DFT results

Compound & Symmetry & Case & Functional & Remark & Shortest Re–Re distance [Å] & Shortest Re–Cu distance [Å] & Shortest Re–Al distance [Å] & Shortest Cu–Cu distance [Å] & Shortest Cu–Al distance [Å] & Shortest Al–Al distance [Å] \\
\hline
copper dialuminide & No. 140 & Re randomly substituted for Cu, 11.9 per 100 lattice sites, or 36% of the Cu sites & DFT (PBEsol) & not fully relaxed & 2.42 & 2.47 & 2.48 & 2.33 & 2.44 & 2.67 \\